Q: What does HSE06 ΔSCF on r²SCAN geometries give for an In atom (neighbours O at 2.06, 2.10, 2.11, 2.17 and 2.19 Å; nearest metal Zn at 3.17 Å; 2.39 Å from the defect) at an O vacancy (charge +2; the missing O was bonded to 2 In and 1 Zn; nearest metals In at 2.4 Å, Zn at 2.6 Å, In at 2.8 Å, In at 3.0 Å and In at 3.1 Å) in amorphous oxide of In and Zn in the atomic ratio 2:1 (remark: not checked against measurements; a learned potential made the glass; without the cell's charged background, about 0.2 eV higher per unit of positive charge)?
A: The In 3d binding energy relative to the average for indium in the defect-free film is 0.18 eV.

Q: What does HSE06 ΔSCF on r²SCAN geometries give for an In atom (with a share of the trapped electrons; neighbours O at 2.11, 2.11, 2.14 and 2.18 Å; nearest metal Zn at 2.91 Å; 4.38 Å from the defect) at interstitial H (charge -1; as a hydroxyl; nearest metals Zn at 2.5 Å, Zn at 2.7 Å, In at 2.8 Å, In at 2.8 Å and In at 2.9 Å) in amorphous oxide of In and Zn in the atomic ratio 5:1 (remark: not checked against measurements; a learned potential made the glass; it may ionize in a larger cell; metals trap two of the electrons, and in HSE06 such forms are almost never as stable as charge +1; without the cell's charged background, about 0.2 eV higher per unit of positive charge)?
A: The In 3d binding energy relative to the average for indium in the defect-free film is -0.87 eV.

Q: What does HSE06 ΔSCF on r²SCAN geometries give for an In atom (with a share of the trapped electrons; neighbours O at 2.07, 2.15 and 2.34 Å; H at 2.00 Å; nearest metal In at 2.92 Å; 1.66 Å from the defect) at an O vacancy with one H 2.1 Å away (charge -1; as H on metal; the missing O was bonded to 3 In and 1 Zn; the metals nearest to the vacant site are In at 1.6 Å, In at 1.8 Å, Zn at 2.4 Å, In at 2.8 Å and In at 3.5 Å) in amorphous In-Ga-Zn oxide (In:Ga:Zn = 10:1:1) (remark: not checked against measurements; a learned potential made the glass; it may ionize in a larger cell; metals trap two of the electrons, and in HSE06 such forms are almost never as stable as charge +1; without the cell's charged background, about 0.2 eV higher per unit of positive charge)?
A: The In 3d binding energy relative to the average for indium in the defect-free film is -0.45 eV.

Q: What does LAK ΔSCF on r²SCAN geometries give for an In atom (neighbours O at 2.07, 2.16, 2.18, 2.21, 2.44 and 2.47 Å; nearest metal Zn at 3.05 Å) in amorphous In-Zn oxide (In:Zn = 1:2) (defect-free, quenched sample 3) (remark: not checked against measurements; a learned potential made the glass)?
A: The In 3d binding energy relative to the average for indium in the defect-free film is 0.09 eV.

Task: estimate the HSE06 ΔSCF on r²SCAN geometries result for an In atom (neighbours O at 2.09, 2.10, 2.12, 2.20 and 2.25 Å; nearest metal Zn at 3.11 Å) in amorphous In-Ga-Zn oxide (In:Ga:Zn = 2:1:3) (defect-free, quenched sample 6) (remark: not checked against measurements; a learned potential made the glass).
Answer: In 3d binding energy relative to the average for indium in the defect-free film 0.25 eV

Q: What does LAK ΔSCF on r²SCAN geometries give for an In atom (with a share of the trapped electrons; neighbours O at 2.14, 2.21 and 2.22 Å; nearest metal In at 2.86 Å; 5.94 Å from the defect) at interstitial H (charge -1; as a hydroxyl; nearest metals Ga at 2.4 Å, Ga at 2.5 Å, Ga at 2.6 Å, Ga at 3.0 Å and In at 3.1 Å) in amorphous In-Ga-Zn oxide (In:Ga:Zn = 1:4:1) (remark: not checked against measurements; a learned potential made the glass; metals trap two of the electrons, and in HSE06 such forms are almost never as stable as charge +1; without the cell's charged background, about 0.2 eV higher per unit of positive charge)?
A: The In 3d binding energy relative to the average for indium in the defect-free film is -0.16 eV.

Task: estimate the LAK ΔSCF on r²SCAN geometries result for an In atom (neighbours O at 2.04, 2.20, 2.21, 2.35 and 2.43 Å; H at 1.89 Å; nearest metal Zn at 3.18 Å; 1.89 Å from the defect) at an O vacancy with one H 3.7 Å away (charge +1; as H on metal; the missing O was bonded to 3 In and 1 Zn; the metals nearest to the vacant site are Zn at 1.6 Å, In at 2.1 Å, In at 2.6 Å, Zn at 3.0 Å and In at 3.0 Å) in amorphous In-Ga-Zn-O (In:Ga:Zn = 5:1:3) (remark: not checked against measurements; a learned potential made the glass; without the cell's charged background, about 0.2 eV higher per unit of positive charge).
Answer: In 3d binding energy relative to the average for indium in the defect-free film 0.20 eV

Task: estimate the HSE06 ΔSCF result for an In atom (bonded to 5 O at 2.07 to 2.44 Å; 5.2 Å from the defect's centre; 0.6 Å into the amorphous Al2O3 from the interface) at an O vacancy with added H (charge +3; 0.9 Å into the amorphous In3GaZn2O8 from the interface) in a stack of amorphous Al2O3 film on amorphous In3GaZn2O8 (remark: atoms' shifts narrowly missed their lab check; one small model of the interface; includes a wider rearrangement of the stack; atoms move off their sites; the passivant doesn't stay bonded at the defect; includes this model's interface dipole).
Answer: In 3d BE shift (reference: mean peak position inside the amorphous In3GaZn2O8, defect absent) 1.46 eV

Q: What does LAK ΔSCF on r²SCAN geometries give for an In atom (neighbours O at 2.05, 2.06, 2.15, 2.18 and 2.28 Å; nearest metal Ga at 2.86 Å; 2.43 Å from the defect) at an O vacancy (charge +2; the missing O was bonded to 4 In; nearest metals In at 2.3 Å, In at 2.4 Å, In at 2.6 Å, In at 2.7 Å and Ga at 3.3 Å) in amorphous In-Ga-Zn-O (In:Ga:Zn = 3:2:1) (remark: not checked against measurements; a learned potential made the glass; the structure isn't a minimum in HSE06; without the cell's charged background, about 0.2 eV higher per unit of positive charge)?
A: The In 3d binding energy relative to the average for indium in the defect-free film is 0.52 eV.

Task: estimate the r²SCAN ΔSCF result for an In atom (with a share of the trapped electrons; neighbours O at 2.16, 2.21, 2.39 and 2.52 Å; nearest metal In at 3.09 Å; 2.83 Å from the defect) at interstitial H (charge -1; as a hydroxyl; nearest metals In at 2.5 Å, Ga at 2.7 Å, In at 2.8 Å, In at 2.8 Å and Ga at 2.9 Å) in amorphous oxide of In and Ga in the atomic ratio 2:1 (remark: not checked against measurements; a learned potential made the glass; it may ionize in a larger cell; metals trap two of the electrons, and in HSE06 such forms are almost never as stable as charge +1; includes a lasting rearrangement of the glass; without the cell's charged background, about 0.2 eV higher per unit of positive charge).
Answer: In 3d binding energy relative to the average for indium in the defect-free film -0.55 eV

Q: What does r²SCAN ΔSCF give for Cd on In's site next to Se on P's site in zinc-blende InP (F-43m) (charge 0, atom: In with 3 P at 2.54 Å and 1 Se at 2.68 Å, 2.7 Å from the defect) (remark: such values missed their lab check, which had only other elements; one k-point can split like atoms by about 0.3 eV)?
A: The ΔEB(In 3d) relative to the perfect crystal is 0.28 eV, the initial-state contribution to the In 3d core-level shift relative to the perfect crystal is 0.24 eV and the final-state relaxation contribution to the In 3d BE shift from the perfect-lattice value is 0.04 eV.

Q: What does HSE06 ΔSCF on r²SCAN geometries give for an In atom (with a share of the trapped electrons; neighbours O at 2.09, 2.14 and 2.15 Å; nearest metal In at 2.89 Å; 2.1 Å from the defect) at an O vacancy holding one H (charge -1; as H on metal; the missing O was bonded to 4 In; nearest metals In at 2.1 Å, In at 2.1 Å, In at 2.5 Å, In at 2.6 Å and In at 2.8 Å) in amorphous In-Ga-Zn-O (In:Ga:Zn = 3:1:1) (remark: not checked against measurements; a learned potential made the glass; it may ionize in a larger cell; metals trap two of the electrons, and in HSE06 such forms are almost never as stable as charge +1; without the cell's charged background, about 0.2 eV higher per unit of positive charge)?
A: The In 3d binding energy relative to the average for indium in the defect-free film is -0.92 eV.

Q: What does HSE06 ΔSCF on r²SCAN geometries give for an In atom (with a share of the trapped electrons; neighbours O at 2.15, 2.15, 2.23 and 2.34 Å; nearest metal Zn at 2.70 Å; 2.08 Å from the defect) at an O vacancy (charge 0; the missing O was bonded to 2 In and 1 Zn; nearest metals Zn at 1.2 Å, In at 1.9 Å, In at 2.1 Å, Zn at 3.2 Å and Zn at 3.4 Å) in amorphous oxide of In and Zn in the atomic ratio 1:3 (remark: not checked against measurements; a learned potential made the glass)?
A: The In 3d binding energy relative to the average for indium in the defect-free film is -0.22 eV.

Task: estimate the PBEsol ΔSCF on HSE06 geometries result for an In atom (bonded to 5 O at 2.07 to 2.46 Å and 1 S at 2.68 Å; bonded to the added S; 0.9 Å into the amorphous HfO2 from the interface) at an O vacancy with added S (charge +6; 2.2 Å into the amorphous HfO2 from the interface) in a stack of amorphous HfO2 on amorphous In2O3 (remark: atoms' shifts narrowly missed their lab check; one small model of the interface; includes a wider rearrangement of the stack; includes this model's interface dipole).
Answer: In 3d BE shift (reference: mean peak position inside the amorphous In2O3, defect absent) 0.89 eV, initial-state contribution to the In 3d core-level shift relative to the mean line position inside defect-free amorphous In2O3 0.95 eV and screening contribution to the In 3d binding-energy shift with respect to the average inside the a-In2O3 without the defect -0.06 eV

Q: What does LAK ΔSCF on r²SCAN geometries give for an In atom (with a share of the trapped electrons; neighbours O at 2.09, 2.14 and 2.19 Å; nearest metal Ga at 3.04 Å; 4.76 Å from the defect) at an O vacancy holding one H (charge -1; as H on metal; the missing O was bonded to 1 In and 2 Zn; nearest metals Zn at 1.8 Å, Zn at 2.0 Å, In at 2.1 Å, In at 3.3 Å and Ga at 3.4 Å) in amorphous In-Ga-Zn-O (In:Ga:Zn = 3:1:2) (remark: not checked against measurements; a learned potential made the glass; it may ionize in a larger cell; metals trap two of the electrons, and in HSE06 such forms are almost never as stable as charge +1; without the cell's charged background, about 0.2 eV higher per unit of positive charge)?
A: The In 3d binding energy relative to the average for indium in the defect-free film is -0.83 eV.

Task: estimate the LAK ΔSCF on r²SCAN geometries result for an In atom (neighbours O at 2.06, 2.11, 2.13, 2.15 and 2.22 Å; nearest metal Ga at 2.99 Å) in amorphous oxide of In and Ga in the atomic ratio 1:2 (defect-free, melt-quenched sample 5) (remark: not checked against measurements; a learned potential made the glass).
Answer: In 3d binding energy relative to the average for indium in the defect-free film 0.24 eV

Task: estimate the HSE06 ΔSCF on r²SCAN geometries result for an In atom (with a share of the trapped electrons; neighbours O at 2.19, 2.19, 2.37 and 2.38 Å; nearest metal Ga at 2.64 Å; 4.89 Å from the defect) at an O vacancy holding one H (charge -1; as H on metal; the missing O was bonded to 1 In, 1 Ga and 1 Zn; nearest metals Zn at 1.7 Å, In at 2.0 Å, Ga at 2.6 Å, Ga at 3.4 Å and Ga at 3.6 Å) in amorphous InGaZnO4 quenched at 3 K/ps (remark: not checked against measurements; a learned potential made the glass; metals trap two of the electrons, and in HSE06 such forms are almost never as stable as charge +1; without the cell's charged background, about 0.2 eV higher per unit of positive charge).
Answer: In 3d binding energy relative to the average for indium in the defect-free film -0.31 eV

Q: What does r²SCAN ΔSCF give for an In atom (with a share of the trapped electrons; neighbours O at 2.10, 2.11 and 2.13 Å; nearest metal In at 2.76 Å; 1.49 Å from the defect) at an O vacancy with one H 3.4 Å away (charge -1; as H on metal; the missing O was bonded to 3 In and 1 Ga; the metals nearest to the vacant site are In at 1.5 Å, In at 2.0 Å, Ga at 2.2 Å, In at 3.3 Å and Ga at 3.6 Å) in amorphous In-Ga oxide (In:Ga = 1:1) (remark: not checked against measurements; a learned potential made the glass; metals trap two of the electrons, and in HSE06 such forms are almost never as stable as charge +1; without the cell's charged background, about 0.2 eV higher per unit of positive charge)?
A: The In 3d binding energy relative to the average for indium in the defect-free film is -0.25 eV.

Task: estimate the LAK ΔSCF on r²SCAN geometries result for an In atom (with a share of the trapped electrons; neighbours O at 2.23, 2.27, 2.29 and 2.31 Å; nearest metal Zn at 2.93 Å; 1.93 Å from the defect) at an O vacancy with one H 2.3 Å away (charge -1; as H on metal; the missing O was bonded to 1 In and 3 Zn; the metals nearest to the vacant site are In at 1.9 Å, Zn at 2.0 Å, Zn at 2.2 Å, Zn at 2.2 Å and In at 3.0 Å) in amorphous In-Zn oxide (In:Zn = 1:1) (remark: not checked against measurements; a learned potential made the glass; it may ionize in a larger cell; metals trap two of the electrons, and in HSE06 such forms are almost never as stable as charge +1; without the cell's charged background, about 0.2 eV higher per unit of positive charge).
Answer: In 3d binding energy relative to the average for indium in the defect-free film -0.55 eV

Q: What does HSE06 ΔSCF on r²SCAN geometries give for an In atom (with a share of the trapped electrons; neighbours O at 2.15, 2.20, 2.33 and 2.57 Å; nearest metal In at 2.88 Å; 3.06 Å from the defect) at interstitial H (charge -1; as a hydroxyl; nearest metals Ga at 2.4 Å, Ga at 2.8 Å, Zn at 2.8 Å, In at 2.9 Å and In at 3.1 Å) in amorphous In-Ga-Zn-O (In:Ga:Zn = 2:3:1) (remark: not checked against measurements; a learned potential made the glass; it may ionize in a larger cell; metals trap two of the electrons, and in HSE06 such forms are almost never as stable as charge +1; includes a lasting rearrangement of the glass; without the cell's charged background, about 0.2 eV higher per unit of positive charge)?
A: The In 3d binding energy relative to the average for indium in the defect-free film is -0.72 eV.

Q: What does HSE06 ΔSCF on r²SCAN geometries give for an In atom (with a share of the trapped electrons; neighbours O at 2.14, 2.20, 2.33, 2.37 and 2.43 Å; nearest metal Zn at 2.90 Å; 1.94 Å from the defect) at an O vacancy (charge 0; the missing O was bonded to 2 In and 2 Zn; nearest metals Zn at 1.7 Å, In at 1.9 Å, In at 2.3 Å, Zn at 2.3 Å and Zn at 2.9 Å) in amorphous oxide of In and Zn in the atomic ratio 1:5 (remark: not checked against measurements; a learned potential made the glass; it may ionize in a larger cell)?
A: The In 3d binding energy relative to the average for indium in the defect-free film is -0.49 eV.

Task: estimate the HSE06 ΔSCF on r²SCAN geometries result for Ir(Ga) in CuAu-type In0.5Ga0.5As (In and Ga in alternate (001) planes (the real alloy is mostly random), charge +2, atom: In with 4 As at 2.61 to 2.70 Å, 4.2 Å from the defect) (remark: such values missed their lab check, which had only other elements; one k-point can split like atoms by about 0.3 eV).
Answer: ΔEB(In 3d) relative to the perfect crystal 0.37 eV

Q: What does HSE06 ΔSCF on r²SCAN geometries give for an In atom (neighbours O at 2.12, 2.12, 2.20, 2.23, 2.27 and 2.30 Å; nearest metal Zn at 2.83 Å) in amorphous In-Ga-Zn-O (In:Ga:Zn = 5:1:6) (defect-free, melt-quenched sample 5) (remark: not checked against measurements; a learned potential made the glass)?
A: The In 3d binding energy relative to the average for indium in the defect-free film is -0.15 eV.

Q: What does HSE06 ΔSCF on r²SCAN geometries give for an In atom (neighbours O at 2.06, 2.13, 2.16 and 2.19 Å; H at 1.87 Å; nearest metal Ga at 3.14 Å; 1.87 Å from the defect) at interstitial H (charge -1; as H on metal; nearest metals In at 1.9 Å, In at 2.0 Å, Ga at 2.7 Å, In at 3.2 Å and In at 3.2 Å) in amorphous In-Ga oxide (In:Ga = 3:1) (remark: not checked against measurements; a learned potential made the glass; usually not the lowest form at this charge; includes a lasting rearrangement of the glass; without the cell's charged background, about 0.2 eV higher per unit of positive charge)?
A: The In 3d binding energy relative to the average for indium in the defect-free film is 0.04 eV.

Task: estimate the PBEsol ΔSCF on HSE06 geometries result for an In atom (bonded to 4 O at 2.03 to 2.12 Å; 3.4 Å from the defect's centre; 5.6 Å into the amorphous InGaZnO4 from the other interface) at an O vacancy (charge +2; 6.3 Å into the amorphous InGaZnO4 from the interface) in a stack of amorphous HfO2 film on amorphous InGaZnO4 (remark: atoms' shifts narrowly missed their lab check; one small model of the interface; includes a wider rearrangement of the stack; atoms move off their sites).
Answer: defect-induced shift in the In 3d binding energy of the same atom 0.75 eV, initial-state component of the In 3d CLS vs. the same atom in the defect-free cell 0.87 eV and final-state (screening) contribution to the In 3d binding energy shift relative to the same atom in the defect-free structure -0.12 eV

Task: estimate the HSE06 ΔSCF on r²SCAN geometries result for an In atom (with a share of the trapped electrons; neighbours O at 2.15, 2.19, 2.20 and 2.57 Å; nearest metal In at 2.93 Å; 1.46 Å from the defect) at an O vacancy (charge 0; the missing O was bonded to 2 In and 1 Ga; nearest metals In at 1.5 Å, In at 2.0 Å, Ga at 2.1 Å, Ga at 3.2 Å and Zn at 3.4 Å) in amorphous In-Ga-Zn-O (In:Ga:Zn = 2:1:2) (remark: not checked against measurements; a learned potential made the glass).
Answer: In 3d binding energy relative to the average for indium in the defect-free film -0.30 eV

Task: estimate the LAK ΔSCF on r²SCAN geometries result for an In atom (with a share of the trapped electrons; neighbours O at 2.16, 2.18, 2.21, 2.32 and 2.43 Å; nearest metal In at 2.83 Å; 2.75 Å from the defect) at interstitial H (charge -1; as a hydroxyl; nearest metals In at 2.5 Å, In at 2.6 Å, In at 2.8 Å, In at 2.8 Å and In at 3.0 Å) in amorphous In2O3 (remark: not checked against measurements; a learned potential made the glass; it may ionize in a larger cell; metals trap two of the electrons, and in HSE06 such forms are almost never as stable as charge +1; includes a lasting rearrangement of the glass; without the cell's charged background, about 0.2 eV higher per unit of positive charge).
Answer: In 3d binding energy relative to the average for indium in the defect-free film -0.13 eV